Computed values

With r²SCAN, we obtain for lithium cerium antimonide (Li3CeSb2) [No. 164] (at 300 K) an ω at 50% κph accumulation (100 nm grains) of 55 cm⁻¹ and an ω at 90% κph accumulation (100 nm grains) of 100 cm⁻¹.

With r2SCAN+rVV10, we obtain for IrSbSe4 [No. 12] a volume per atom of 23.9 Å³ per atom.

Calculations on holes in the valence band of rubidium copper oxide (RbCuO) [No. 139] with r2SCAN + spin-orbit coupling (remark: The undoped crystal's own electrons and holes change the coefficient by 10 μV/K or more up to 10¹⁸ per cm³ at 900 K, and the second set's often at heavier doping and lower temperature too. Those values hang on the gap, and on giving electrons and holes the same relaxation time. r2SCAN usually makes a gap too narrow; The holes are so heavy that they may hop rather than move in bands, which the calculation assumes) yield a thermopower S with 1e+18 carriers/cm³ at 300 K of 747 μV/K, a thermopower S with 1e+19 carriers/cm³ at 300 K of 548 μV/K, a thermopower S with 1e+20 carriers/cm³ at 300 K of 349 μV/K and a thermopower S with 1e+21 carriers/cm³ at 300 K of 141 μV/K.

Calculations on La5NiPb3 [P63/mcm] with r²SCAN (remark: has imaginary modes) yield a minimum phonon frequency (negative if imaginary) of -23 cm⁻¹ and an upper limit of the phonon spectrum of 121 cm⁻¹.

With HSE06 + spin-orbit coupling, we obtain for CB electrons in silver scandium selenide (AgScSe2) [No. 164] a thermopower S with 1e+18 carriers/cm³ at 300 K of -555 μV/K, a thermopower S with 1e+19 carriers/cm³ at 300 K of -358 μV/K, a thermopower S with 1e+20 carriers/cm³ at 300 K of -176 μV/K and a thermopower S with 1e+21 carriers/cm³ at 300 K of -59 μV/K.

Calculations on barium azide (Ba(N3)2) [No. 11] with r²SCAN yield a frequency of the most intense IR-active phonon of 2152 cm⁻¹, an integrated intensity of the strongest infrared absorption band of 2398 km/mol, a ΣI_IR of 4277 km/mol and a highest LO frequency of the IR-active modes of 2240 cm⁻¹.

Calculations on holes in the valence band of indium aluminum oxide (In3AlO6) [No. 148] with HSE06 + spin-orbit coupling yield a thermopower S with 1e+18 carriers/cm³ at 300 K of 765 μV/K, a thermopower S with 1e+19 carriers/cm³ at 300 K of 567 μV/K, a thermopower S with 1e+20 carriers/cm³ at 300 K of 368 μV/K and a thermopower S with 1e+21 carriers/cm³ at 300 K of 168 μV/K.

Calculations on holes in the valence band of barium bismuth aluminum sulfide (BaBiAlS4) [No. 11] with HSE06 + spin-orbit coupling yield a thermopower S with 1e+18 carriers/cm³ at 300 K of 653 μV/K, a thermopower S with 1e+19 carriers/cm³ at 300 K of 456 μV/K, a thermopower S with 1e+20 carriers/cm³ at 300 K of 265 μV/K and a thermopower S with 1e+21 carriers/cm³ at 300 K of 96 μV/K.

With r2SCAN + spin-orbit coupling, we obtain for electrons in Cd2Ge2As3P [C2] (remark: The undoped crystal's own electrons and holes change the coefficient by 10 μV/K or more up to 10¹⁸ per cm³ at 900 K, and the second set's often at heavier doping and lower temperature too. Those values hang on the gap, and on giving electrons and holes the same relaxation time. r2SCAN usually makes a gap too narrow. HSE06 gives these bands a gap of 0.83 eV) a thermopower S with 1e+18 carriers/cm³ at 600 K of -208 μV/K and a thermopower S with 1e+19 carriers/cm³ at 600 K of -81 μV/K.

With HSE06 + spin-orbit coupling, we obtain for CB electrons in chalcopyrite GaAlAs2 a thermopower S with 1e+18 carriers/cm³ at 900 K of -670 μV/K, a thermopower S with 1e+19 carriers/cm³ at 900 K of -472 μV/K, a thermopower S with 1e+20 carriers/cm³ at 900 K of -282 μV/K and a thermopower S with 1e+21 carriers/cm³ at 900 K of -128 μV/K.

With r²SCAN, we obtain for IrSn4 [P3121] (at 600 K) an ω at 50% κph accumulation (100 nm grains) of 38 cm⁻¹ and an ω at 90% κph accumulation (100 nm grains) of 93 cm⁻¹.

Calculations on thallium cadmium chloride (TlCdCl3) [No. 62] with r2SCAN+rVV10 and r2SCAN yield a position of the strongest Raman peak of 240 cm⁻¹, an integrated intensity of the strongest Raman line as a percentage of the total of 23, an absolute Raman scattering efficiency of the strongest line of 140 ×10⁻⁹ per cm per sr, a total Raman scattering efficiency of 600 ×10⁻⁹ per cm per sr and an average ion-clamped dielectric constant of 3.93.